DFT-r2SCAN gives the (331) surface plane of GaAl3As4 (P-43m) (remark: may be polar) a surface energy γ of 1.04 J m⁻².
DFT-r2SCAN predicts that the (150) surface plane of YGaAlSi (Cmcm) has a surface energy γ of 0.77 J m⁻².
DFT-r2SCAN predicts that the (100) surface plane of Fe2Pd6Cu (Fmmm) has a surface energy γ of 1.78 J m⁻².
r²SCAN+rVV10 predicts that the (010) surface plane of HgZn2SbI3 (Pmm2) has a surface energy γ of 0.29 J m⁻².
DFT-r2SCAN gives the (10-14) surface of NaSn4As3 (R-3m) a surface energy γ of 0.33 J m⁻².
DFT-r2SCAN predicts that the (100) surface plane of TcOsGa2AlGe (C2) has a surface energy γ of 1.86 J m⁻².
r²SCAN+rVV10 predicts that the (101) surface of Zn3Ga2Te4 (Pmm2) has a surface energy γ of 0.55 J m⁻².
r²SCAN+rVV10 gives the (010) surface plane of PbPtSe (Pca2_1) a surface energy γ of 0.72 J m⁻².
r²SCAN+rVV10 predicts that the (0001) surface plane of Ta2Pb2CS2 (R-3m) has a surface energy γ of 0.34 J m⁻².
DFT-r2SCAN gives the (10-11) surface of Mg6GaGe2 (P-62m) a surface energy γ of 0.81 J m⁻².
r²SCAN+rVV10 predicts that the (11-20) surface plane of LiGaGeSi4As2 (R3m) has a surface energy γ of 1.31 J m⁻².
DFT-r2SCAN gives the (001) surface plane of ThHfZr4Ge2O16 (P2) a surface energy γ of 1.10 J m⁻².
DFT-r2SCAN gives the (112) surface plane of low cristobalite (SiO2) a surface energy γ of 1.71 J m⁻². As measured, SiO2 (amorphous) has a mean surface energy of 0.259 J/m² (296 K, heat of solution).
DFT-r2SCAN gives the (0001) surface plane of YHfONS (P3m1) a surface energy γ of 1.19 J m⁻².
DFT-r2SCAN gives the (110) surface plane of Lu2O2(SO4) (C2/c) a surface energy γ of 1.00 J m⁻².
DFT-r2SCAN gives the (103) surface plane of CeMg2Si2-type BaPd2As2 a surface energy γ of 0.75 J m⁻².
DFT-r2SCAN predicts that the (001) surface plane of Ag2HgGeS4 (I-42m) (remark: may be polar) has a surface energy γ of 0.91 J m⁻².
r²SCAN+U gives the (301) surface plane of Ag4WO5 (I-4) (remark: may be polar) a surface energy γ of 0.48 J m⁻².
DFT-r2SCAN gives the (120) surface plane of Zn4Te3S (Pmc2_1) a surface energy γ of 0.29 J m⁻².
DFT-r2SCAN gives the (110) surface plane of Pd3CuH4 (Pbam) a surface energy γ of 0.56 J m⁻².
DFT-r2SCAN predicts that the (01-13) surface plane of Mn3Ni5Sn4 (P-3m1) (remark: perhaps lowered by a distortion) has a surface energy γ of 1.13 J m⁻².
r²SCAN+rVV10 gives the (11-23) surface plane of ScIn5O8 (R-3m) (remark: may be polar) a surface energy γ of 0.98 J m⁻².
r²SCAN+rVV10 gives the (021) surface plane of Cs2ZnSnS4 (C2/c) a surface energy γ of 0.38 J m⁻².
DFT-r2SCAN predicts that the (101) surface plane of HfTiAl5Si (Pmm2) has a surface energy γ of 1.68 J m⁻².